First-principles data

clean Ru(0001), surface Ru atom (bonded to 9 Ru, and to O and C of the adsorbate; level with the adsorbate-free surface's top heavy atom; one of 2 alike) beside intact adsorbed CO2, coverage 0.99 per nm² by PBEsol ΔSCF on r²SCAN+rVV10 geometries => Ru 3d5/2 binding energy (referenced to the Fermi level, calibrated to one measured line) 279.90 eV, Ru 3d5/2 core-level shift with respect to the substrate line -0.09 eV
layer of adsorbed N(CH3)2 on silicon-terminated Mo3Si (110), 1.35 nm² cell by optB88-vdW//rev-vdW-DF2 (remark: not checked against measurements) => ΔE_f per adsorbate at θ = 0.7 nm⁻² (ref. CH4(g), NH3(g), H2(g)) 0.92 eV, ΔE_f per adsorbate at θ = 1.5 nm⁻² (ref. CH4(g), NH3(g), H2(g)) 0.91 eV, ΔE_f per adsorbate at θ = 2.2 nm⁻² (ref. CH4(g), NH3(g), H2(g)) 0.91 eV, ΔE_f per adsorbate at θ = 3.0 nm⁻² (ref. CH4(g), NH3(g), H2(g)) 0.91 eV, ΔE_f per adsorbate at θ = 3.7 nm⁻² (ref. CH4(g), NH3(g), H2(g)) 1.02 eV, ΔE_f per adsorbate at θ = 4.4 nm⁻² (ref. CH4(g), NH3(g), H2(g)) 1.11 eV
a free-standing (001) film of 6 cation layers cut from polar orthorhombic (Pca21) ZrO2, polar axis c, at +1.5% biaxial strain, with 1 × (OH⁻ added on the positive face and H⁺ added on the negative face) per 27 Å² cell by r²SCAN on r²SCAN+rVV10 geometries (remark: not checked against measurements) => surface energy per unit area (mean of both faces, relative to the equally strained crystal and free H2O at 0 K) 1.2 J/m², energy relative to the bulk monoclinic (P21/c) phase without strain and free H2O at 0 K 412.0 meV per cation, energy of the corresponding bulk at the same strain with respect to unstrained monoclinic (P21/c) bulk 63.7 meV per cation
amorphous HfO2 with 6.7 OH per nm², RuO4 adsorbed, 1.19 nm² cell by optB88-vdW//r²SCAN+rVV10 (remark: not checked against measurements; a structure isn't fully relaxed; one patch of a glass that a learned potential made) => molecular adsorption energy (negative if bound) -0.85 eV